Computed values

compound	case	theory	remark	axial ¹⁹³Ir hyperfine coupling b (A∥ = a + 2b) [MHz]
β-Si₃N₄	iridium at an interstitial site (Irᵢ), charge -2, spin 1/2, about C3h symmetry, nucleus: Ir with 3 Si at 2.45 Å and 3 N at 2.57 Å, part of the defect and with the most spin	PBEsol on HSE06 geometries	transition-metal guests' couplings missed their lab check; this charge is never the stable one; the orbital term is left out, and may be large; the isotropic part lacks core polarization	-1.15
rutile GeO₂	substitutional iridium on the germanium site (IrGe), charge +1, spin 1, about D2h symmetry, nucleus: Ir with 6 O at 1.92 to 1.93 Å, part of the defect and with the most spin	PBEsol on HSE06 geometries	transition-metal guests' couplings missed their lab check; the orbital term is left out, and may be large; the isotropic part lacks core polarization	9.48
monoclinic ZrO₂	substitutional iridium on the zirconium site (IrZr), charge -2, spin 1/2, about C1 symmetry, nucleus: Ir with 4 O at 1.93 to 2.07 Å and 1 Zr at 2.83 Å, part of the defect and with the most spin	r²SCAN on HSE06 geometries	transition-metal guests' couplings missed their lab check; this charge is never the stable one; the orbital term is left out, and may be large; the isotropic part lacks core polarization; in a test radical the isotropic part was over 25% off the all-electron value	-18.4